compound; space group; theory; elastic constant C16 [GPa]
Na5Ho4Si4O16F; I-4; r2SCAN meta-GGA; -7.8